Calculations on the (10-11) corundum-type vanadium(III) oxide surface (7.9 Å film) with HSE (remark: doubtful: the cells may be in different spin or electronic states, so their differences needn't come from the stated change) yield a net moment of 0.60 μB/atom.

Calculations on Nb₄Mo₃Fe (space group Pmmm, no. 47) with GGA-PBEsol yield a net moment of 0.04 μB/atom.

With GGA-PBEsol, we obtain for CsRbLiDyBr₆ (space group Pmmm, no. 47) a net moment of 0.50 μB/atom.

With r²SCAN, we obtain for Ti₃VCo₄ (space group P4/mmm, no. 123) (remark: doubtful: the run may have ended in a false, metastable or unconverged electronic or spin state) a net moment of 0.40 μB/atom.

Calculations on the (101) Co₅Ga₄Al surface (space group P4/mmm, no. 123) (8.3 Å film) with HSE yield a net moment of 0.59 μB/atom.

Calculations on the (11-20) IrCo₂Ni surface (space group P-6m2, no. 187) (6.5 Å film) with r²SCAN yield a net moment of 1.37 μB/atom.

With HSE, we obtain for the (110) Co₅Ga₄Ge surface (space group P4/mmm, no. 123) (8.0 Å film) a net moment of 0.73 μB/atom.

Calculations on the (100) MnNiCu₂ surface (space group I4/mmm, no. 139) (7.0 Å film) with r²SCAN yield a net moment of 1.17 μB/atom.

With GGA-PBEsol, we obtain for TiVCoAl (space group F-43m, no. 216) a net moment of 0.75 μB/atom.

With HSE, we obtain for Ba₄V₂Se₅S₃ (space group P1, no. 1) a net moment of 0.14 μB/atom.

Calculations on the (001) surface of Co8In (space group I4/mmm) (5.3 Å film) with HSE (remark: doubtful: the cells may be in different spin or electronic states, so their differences needn't come from the stated change) yield a net moment of 1.67 μB/atom.

With HSEsol, we obtain for the (101) Co₃Si surface (space group I4/mcm, no. 140) (4.0 Å film) a net moment of 1.40 μB/atom.